Computed values

When CrMn2Ni (P4/mmm) (+0.75% uniaxial strain along [100]) is calculated with r²SCAN (remark: doubtful), the density of states within about 0.2 eV of the Fermi energy is 0.515 states/eV per atom, the ⟨v$_{F}$⟩ is 3.710 10⁵ m/s, the spin polarization near the Fermi level is -15.59 %, the maximum site-projected spin moment is 3.775 Bohr magnetons, the total energy per atom referenced to zero strain is 0.232 meV atom⁻¹ and the uniaxial tensile stress (negative in compression) is 0.708 GPa.
When SnSiC (P$\bar{3}$m1) (uniaxial [1$\bar{1}$00] strain of -1.5%) is calculated with PBEsol, the density of states within about 0.2 eV of the Fermi energy is 0.136 states/eV per atom, the total energy per atom referenced to zero strain is 2.104 meV atom⁻¹ and the uniaxial tensile stress (negative in compression) is -2.554 GPa.
When Sr$_{2}$MnO$_{3}$ (Immm) is calculated with PBEsol+SOC, the density of states within about 0.2 eV of the Fermi energy is 0.178 states/eV per atom, the maximum site-projected spin moment is 3.206 Bohr magnetons and the maximum absolute site-resolved orbital moment m$_{orb}$ is 0.019 Bohr magnetons.
We ran r²SCAN on SnGe3 (P-4m2) (+1.12% shear strain between [110] and [001]) and found that its density of states within about 0.2 eV of the Fermi energy is 0.033 states/eV per atom, its total energy per atom referenced to zero strain is 0.508 meV atom⁻¹ and its shear stress component is 0.572 GPa.
When IrAgCu$_{3}$ (Cm) (biaxial ε$_{∥}$ = +1.2%, (001) plane) is calculated with PBEsol, the density of states within about 0.2 eV of the Fermi energy is 0.540 states/eV per atom, the total energy per atom referenced to zero strain is 4.480 meV atom⁻¹ and the mean biaxial stress (tension positive) is 4.351 GPa.
When HfCoCuAl (Pmm2) is calculated with WC, the density of states within about 0.2 eV of the Fermi energy is 0.686 states/eV per atom and the ⟨v$_{F}$⟩ is 3.557 10⁵ m/s.
We ran BEEF-vdW on Ti$_{3}$Al$_{5}$ (P4/mmm) and found that its density of states within about 0.2 eV of the Fermi energy is 0.676 states/eV per atom.
When ZrTi$_{2}$Ga$_{4}$ (I4/mmm) is calculated with AM05, the density of states within about 0.2 eV of the Fermi energy is 0.694 states/eV per atom.
When Ru$_{2}$B$_{3}$ (P6$_{3}$/mmc) is calculated with HSE06, the density of states within about 0.2 eV of the Fermi energy is 0.145 states/eV per atom.
When V$_{6}$In$_{2}$N (Fm$\bar{3}$m) is calculated with r2SCAN-L, the density of states within about 0.2 eV of the Fermi energy is 0.975 states/eV per atom.
We ran HSE06 on Co2Al3 (I4/mmm) and found that its density of states within about 0.2 eV of the Fermi energy is 0.201 states/eV per atom, its spin polarization near the Fermi level is 32.40 %, its Voigt–Reuss–Hill shear modulus is 88.42 GPa, its Young's modulus (Voigt–Reuss–Hill average) is 221.3 GPa, its C$_{11}$ is 242.3 GPa and its C$_{12}$ is 113.5 GPa.
When ZrNbSiC (P6$_{3}$mc) is calculated with r2SCAN+SOC, the density of states within about 0.2 eV of the Fermi energy is 0.510 states/eV per atom.
When Ta$_{3}$V$_{3}$CN$_{2}$ (P3m1) is calculated with r²SCAN, the density of states within about 0.2 eV of the Fermi energy is 0.508 states/eV per atom.
We ran PBEsol on Sc$_{2}$TeS (P6$_{3}$/mmc) (lattice fixed to that of Y$_{2}$TeS) and found that its density of states within about 0.2 eV of the Fermi energy is 0.432 states/eV per atom.
We ran HSE06 on SnZr$_{3}$CGe$_{3}$ (P3m1) and found that its density of states within about 0.2 eV of the Fermi energy is 0.401 states/eV per atom.
We ran HSEsol+SOC on BaAgZn$_{2}$Ga (Imm2) (at a pressure of 2 GPa) and found that its density of states within about 0.2 eV of the Fermi energy is 0.349 states/eV per atom.
When ScTa$_{3}$Nb$_{4}$ (P4/mmm) is calculated with HSE06, the density of states within about 0.2 eV of the Fermi energy is 1.153 states/eV per atom.
When MnNiCu$_{2}$ (I4/mmm) is calculated with HSE06, the density of states within about 0.2 eV of the Fermi energy is 0.203 states/eV per atom, the spin polarization near the Fermi level is 4.73 % and the maximum site-projected spin moment is 4.174 Bohr magnetons.
We ran r²SCAN on AuPdIn$_{2}$ (Pm) and found that its density of states within about 0.2 eV of the Fermi energy is 0.401 states/eV per atom, its isotropically averaged Drude plasma energy is 7.222 eV and its direction-averaged ρλ is 10.13 10⁻¹⁶ Ω m².
When Rh$_{3}$PtAl$_{4}$ (Pmmm) is calculated with WC, the density of states within about 0.2 eV of the Fermi energy is 0.275 states/eV per atom.
We ran r2SCAN-L on PdPtB$_{2}$ (I$\bar{4}$m2) (at a pressure of 4.5 GPa) and found that its density of states within about 0.2 eV of the Fermi energy is 0.183 states/eV per atom and its ⟨v$_{F}$⟩ is 5.601 10⁵ m/s.
We ran r2SCAN+SOC on Sn$_{2}$PbSi (I$\bar{4}$2d) (uniaxial [110] strain of +2%) and found that its density of states within about 0.2 eV of the Fermi energy is 0.063 states/eV per atom.
We ran MS-PBEl on NbTa$_{2}$Mo$_{5}$ (I4/mmm) and found that its density of states within about 0.2 eV of the Fermi energy is 0.487 states/eV per atom.
When WPt$_{3}$ (P4/mmm) is calculated with r²SCAN, the density of states within about 0.2 eV of the Fermi energy is 0.722 states/eV per atom, the ⟨v$_{F}$⟩ is 5.449 10⁵ m/s, the isotropically averaged Drude plasma energy is 6.970 eV, the ω$_{p}$ (basal plane) is 7.723 eV, the c-axis Drude plasma frequency is 5.143 eV and the direction-averaged ρλ is 6.773 10⁻¹⁶ Ω m².